1. Hf4ZrS8Te2 (space group C2/m), free-standing 2D crystal, 2 ML: HSE06+D3 calculated VBM–CBM gap 0.57 eV
2. dolomite-type CaCoC2O6, point defect V_{Co}^{0}, 40 atoms per supercell: HSEsol (remark: doubtful: the result may have an error that comes from the set-up or the analysis) calculated widest gap in the density of states around E_F 1.702 eV